DFT results

With r²SCAN, we obtain for AgBS2 in I-42d, #122 (-3% biaxial strain in the (001) plane) a lattice strain perpendicular to the (001) planes of 4.454 %.